Calculated properties

Q: What does r2SCAN give for MnCoNiSi (F-43m)?
A: The nearest-neighbour Co–Si distance is 2.46 Å, the nearest-neighbour Mn–Co distance is 2.46 Å and the nearest-neighbour Mn–Ni distance is 2.46 Å.

Task: estimate the r2SCAN result for PmSmY2N4 (P2/m).
Answer: nearest-neighbour Y–N distance 2.47 Å, nearest-neighbour Pm–N distance 2.52 Å and nearest-neighbour Sm–N distance 2.52 Å

Q: What does r²SCAN+rVV10 give for Sr4BiI5 (C2/m)?
A: The nearest-neighbour Sr–Bi distance is 3.27 Å and the nearest-neighbour Sr–I distance is 3.28 Å.

Task: estimate the r2SCAN result for Cs3PbHg2F9 (P-3m1).
Answer: nearest-neighbour Hg–F distance 2.29 Å, nearest-neighbour Pb–F distance 2.40 Å and nearest-neighbour Cs–F distance 3.24 Å

Q: What does r²SCAN+U+rVV10 give for Fe2TcBr8 (C2/m)?
A: The nearest-neighbour Fe–Br distance is 2.33 Å and the nearest-neighbour Tc–Br distance is 2.53 Å.

Q: What does r2SCAN give for Cr3PtB3 (Cmcm)?
A: The first-neighbor distance r(B–B) is 1.74 Å, the nearest-neighbour Pt–B distance is 2.18 Å and the nearest-neighbour Cr–B distance is 2.24 Å.

Q: What does r²SCAN+rVV10 give for Ba6SbS4 (Cmcm)?
A: The nearest-neighbour Ba–S distance is 3.12 Å and the nearest-neighbour Ba–Sb distance is 3.46 Å.

Q: What does r²SCAN+rVV10 give for Li2PdBr5 (Cmcm)?
A: The nearest-neighbour Pd–Br distance is 2.45 Å and the nearest-neighbour Li–Br distance is 2.58 Å.